We ran r2SCAN molecular dynamics on one impact of a neutral 4 eV Xe atom on adsorbate-free Pt(111) (incident at 45° from the normal, on a line that passes 1.31 Å from Pt at the top and 1.61 Å from Pt at the top, slab at 0 K, depths below the host's highest atom, negative above it) (remark: one trajectory, not a mean) and found that its E_kin,slab(t = 1.3 fs) is 0.00 eV, its E_kin,slab(t = 27.2 fs) is 0.00 eV, its E_kin,slab(t = 53.6 fs) is 0.00 eV, its E_kin,slab(t = 80.1 fs) is 0.00 eV, its E_kin,slab(t = 107.4 fs) is 0.02 eV and its E_kin,slab(t = 137 fs) is 0.20 eV.